ZnSr2O2Cl2 (I4/mmm); r²SCAN+rVV10, averaged at 300 K; mean hole mass: 0.73 mₑ
Ag2BrCl (Amm2); r²SCAN, averaged at 300 K; mean hole mass: 0.97 mₑ
cesium hexachloroantimonate (R-3); r²SCAN+rVV10, averaged at 300 K; mean hole mass: 6.50 mₑ
ZnMnCaAs2 (P3m1); r²SCAN, averaged at 300 K; mean hole mass: 0.36 mₑ
Hg2SnSe4 (I-4); r²SCAN+rVV10, averaged at 300 K; mean hole mass: 0.61 mₑ
Al2InP3 (Imm2); r²SCAN+rVV10, averaged at 300 K; mean hole mass: 0.49 mₑ
BiMnNa (P4/nmm); r²SCAN+rVV10, averaged at 300 K; mean hole mass: 0.47 mₑ
defect chalcopyrite mercury thiogallate (I-4); r²SCAN, averaged at 300 K; mean hole mass: 1.28 mₑ
TlSmSe2 (R-3m); r²SCAN+rVV10, averaged at 300 K; mean hole mass: 0.29 mₑ
Ba3Mn2Cd4Sb6 (C2/m); r²SCAN+rVV10, averaged at 300 K; mean hole mass: 0.30 mₑ
PtGeSe (Pca2_1); r²SCAN, averaged at 300 K; mean hole mass: 0.34 mₑ
MgSr3Ge2O8 (C2/c); r²SCAN, averaged at 300 K; mean hole mass: 5.16 mₑ
RbIn4Br5 (P4/mmm); r²SCAN, without spin-orbit coupling, averaged at 300 K; mean hole mass: 0.64 mₑ
ThNI (R-3m); r²SCAN+rVV10, averaged at 300 K; mean hole mass: 1.02 mₑ
BiSbOS2 (P4/nmm); r²SCAN+rVV10, averaged at 300 K; mean hole mass: 0.06 mₑ
AgRbTe (Pnma); a calculation of effective masses (r²SCAN on HSE06+D3's structure, without spin-orbit coupling); mean hole mass: 0.46 mₑ; density-of-states mass of the electrons: 0.14 mₑ; electron mass in the lightest direction: 0.12 mₑ; electron mass in the heaviest direction: 0.21 mₑ; electrons' distance to the next band at their edge: 0.57 eV; density-of-states mass of the holes: 0.52 mₑ
Mn2SbBr (R-3m); r²SCAN+rVV10, averaged at 300 K; mean hole mass: 0.86 mₑ
calcium pyroborate (P2_1/c); r²SCAN, averaged at 300 K; mean hole mass: 3.64 mₑ
Th2NaAs3 (Immm); r²SCAN+rVV10, averaged at 300 K; mean hole mass: 0.57 mₑ
In2O5C (Cm); a calculation of effective masses (r²SCAN on HSE06's structure, without spin-orbit coupling); mean hole mass: 2.58 mₑ; density-of-states mass of the electrons: 0.37 mₑ; electron mass in the lightest direction: 0.33 mₑ; electron mass in the heaviest direction: 0.44 mₑ; electrons' distance to the next band at their edge: 3.35 eV; density-of-states mass of the holes: 2.88 mₑ
Bi2SrO4 (C2/m); r²SCAN+rVV10, averaged at 300 K; mean hole mass: 2.24 mₑ
arsenic sulfoiodide (P2_1/c); r²SCAN+rVV10, averaged at 300 K; mean hole mass: 1.80 mₑ
zinc bromide (R-3m); r²SCAN+D4, averaged at 300 K; mean hole mass: 1.42 mₑ
Sr2CdAs2 (Pmmn); a calculation of effective masses (r²SCAN on HSE06's structure, without spin-orbit coupling); mean hole mass: 0.27 mₑ; density-of-states mass of the electrons: 0.44 mₑ; electron mass in the lightest direction: 0.12 mₑ; electron mass in the heaviest direction: 1.05 mₑ; electrons' distance to the next band at their edge: 0.26 eV; density-of-states mass of the holes: 0.43 mₑ